Calculated properties

- Sr2LaAu6 (P6/mmm, no. 191): r2SCAN meta-GGA field gradient Vzz (Au) 29.1 ×10²¹ V/m², field gradient's asymmetry (Au) 0.20, quadrupole coupling size (Au) 385 MHz, highest NQR line (Au) 194 MHz
- Sc2CoAl3 (P6_3/mmc, no. 194): r2SCAN meta-GGA mean spins by Hirshfeld partitioning (Co) 0.56 μB
- tetragonal BaTiO3 (100) deposited on Y2Si2O7 (110): r2SCAN+rVV10 with HSE06 band edges valence offset (film less substrate) 0.72 eV, conduction offset (film less substrate) -2.61 eV
- CaCoO(AsO4) (P2_12_12_1, no. 19): r2SCAN+U nearest neighbours (As–O) 1.68 Å, nearest neighbours (Co–O) 1.81 Å, nearest neighbours (Ca–O) 2.34 Å
- W3MoTe6Se2 (P3m1), holes: HSE06+SOC highest power factor over relaxation time (300 K) 3.7 ×10¹⁰ W/(m K² s), highest power factor over relaxation time (600 K) 6.4 ×10¹⁰ W/(m K² s), highest power factor over relaxation time (900 K) 9.9 ×10¹⁰ W/(m K² s)
- La3Ir2CuIn3 (P-62m, no. 189): r2SCAN meta-GGA field gradient's asymmetry (La) 0.21, field gradient Vzz (Ir) 30.6 ×10²¹ V/m², field gradient's asymmetry (Ir) 0.00
- Ba3Au2Zn2Sb4 (P-3m1), 197Au Mössbauer spectrum: r2SCAN+rVV10 quadrupole splitting (Au) 4.76 mm/s, field gradient Vzz (Au) 44.9 ×10²¹ V/m², field gradient's asymmetry (Au) 0.00
- SrN (C2/m), at 300 K: r2SCAN meta-GGA lattice thermal conductivity (a) 2.7 W/(m K)
- Nb4GaSiC2 (P-6m2, no. 187): r2SCAN meta-GGA energy above hull 54 meV/atom
- Ru5Ir (Cm, no. 8): r2SCAN meta-GGA field gradient Vzz (Ir) -2.07 ×10²¹ V/m², field gradient's asymmetry (Ir) 0.12, quadrupole coupling size (Ir) 40.8 MHz, highest NQR line (Ir) 20.4 MHz
- MnScIrO6 (P-31c, no. 163): r2SCAN+U universal anisotropy index 0.61
- CoAuSe2 (P63/mmc): r2SCAN meta-GGA field gradient Vzz (Au) -40.9 ×10²¹ V/m², field gradient's asymmetry (Au) 0.00
- AuInI4 (I-4, no. 82), Au-197 Mossbauer data: r2SCAN+rVV10 quadrupole splitting (Au) 0.05 mm/s, field gradient Vzz (Au) 0.48 ×10²¹ V/m², field gradient's asymmetry (Au) 0.00
- MgPd2Pt5 (I4/mmm, no. 139): r2SCAN meta-GGA field gradient Vzz (Pd) -0.08 ×10²¹ V/m²
- SrAgAuZn (R3m, no. 160), Au-197 Mossbauer data: r2SCAN meta-GGA quadrupole splitting (Au) 2.53 mm/s, field gradient Vzz (Au) 23.8 ×10²¹ V/m², field gradient's asymmetry (Au) 0.00
- amorphous Al0.8Sm0.2O1.5 on GaN: r2SCAN meta-GGA (remark: a learned potential made the glass) insulator density 4.038 g/cm³, insulator's optical permittivity 2.965
- CsYb2F7 (Cmmm, no. 65): r2SCAN meta-GGA magnetisation 0.14 T
- AuSbSe (Cm, no. 8), Au-197 Mossbauer data: r2SCAN+rVV10 quadrupole splitting (Au) 2.86 mm/s, field gradient Vzz (Au) 27.0 ×10²¹ V/m², field gradient's asymmetry (Au) 0.01
- GaAs0.9375P0.0625/In0.4375Al0.25Ga0.3125P on GaAs(001): HSE06+SOC electron barrier from the first layer into the second 0.299 eV
- UBr2Cl (Cmcm, no. 63): r2SCAN+rVV10 shifted to the HSE06 gap direct absorption at 589 nm 6.2 per μm
- Tm3AuO6 (P-1, no. 2): r2SCAN meta-GGA field gradient Vzz (Au) 11.9 ×10²¹ V/m², field gradient's asymmetry (Au) 0.60, quadrupole coupling size (Au) 157 MHz, highest NQR line (Au) 83.2 MHz
- xenotime-type holmium arsenate, As_Ho, in the growth that favours it most: r2SCAN with HSE06 band edges (remark: further charges may be stable) formation energy with Fermi level at valence band top (charge +2) -0.31 eV, formation energy with Fermi level at valence band top (charge +1) 0.41 eV
- zincblende GeSi, Au_Si: HSE06 hybrid DFT (remark: further charges may be stable) zero phonon line (hole capture at charge -1) 0.58 eV, relaxation energy (hole capture at charge -1) 0.12 eV, mean phonon energy (hole capture at charge -1) 29 meV, emission peak if radiative (hole capture at charge -1) 0.45 eV, emission width at 300 K (hole capture at charge -1) 0.20 eV
- Sc2GeS4 (Pnma, no. 62), hole transport: r2SCAN+SOC Seebeck coefficient at 300 K (doping 1e+21 per cm³) 29 μV/K
- InTe2Se (P2_1/m, no. 11), conduction-band electrons: r2SCAN+SOC (remark: The undoped crystal's own electrons and holes change the coefficient by 10 μV/K or more up to 10²¹ per cm³ at 300 K, up to 10²¹ at 600 K and up to 10²¹ at 900 K, and the second set's often at heavier doping and lower temperature too. Those values, of which some even have their sign reversed, hang on the overlap, and on giving electrons and holes the same relaxation time. r2SCAN can close a real gap) Seebeck coefficient at 900 K (doping 1e+18 per cm³) -1 μV/K, Seebeck coefficient at 900 K (doping 1e+19 per cm³) -1 μV/K
- Ba6Ge2N (P2_1/c, no. 14): r2SCAN meta-GGA electrons per atom (filled shells, Ba 5p) 6.0, band centre from the valence band top (filled shells, Ba 5p) -13.74 eV, electrons per atom (filled shells, Ge 4s) 1.8, band centre from the valence band top (filled shells, Ge 4s) -6.85 eV, electrons per atom (filled shells, Ge 4p) 4.2, band centre from the valence band top (filled shells, Ge 4p) -0.62 eV
- Pb3BiV3O12 (Cc, no. 9), on the r2SCAN structure: G0W0 and the Bethe-Salpeter equation, for the lowest exciton, which may be dark or indirect (remark: estimated for the indirect exciton, with the direct one at 3.56 eV) calculated optical gap 3.45 eV
- 1T-TaS2 contact to 1L SnSe: r2SCAN+rVV10 change of vacuum level on adding the sheet -0.546 eV
- K2SnCl6 (100) deposited on PbSe (100): r2SCAN+rVV10 with HSE06 band edges (remark: this method missed its lab check) conduction offset (film less substrate) 0.84 eV
- Pnma GeS(001) on Pm-3m TlCl(100): r2SCAN+rVV10 with HSE06 band edges (remark: this method missed its lab check) conduction offset (film less substrate) -0.10 eV
- Mg4ZnO5 (C2/m), interstitial Mg: r2SCAN with HSE06 band edges (remark: further charges may be stable) transition level above valence band (+2/+1) 3.81 eV, transition level below conduction band (+2/+1) 1.59 eV, transition level above valence band (+1/0) 4.39 eV, transition level below conduction band (+1/0) 1.01 eV
- As2Se3 (010) deposited on BiOI (001): r2SCAN+rVV10 with HSE06 band edges (remark: this method missed its lab check) conduction offset (film less substrate) 1.26 eV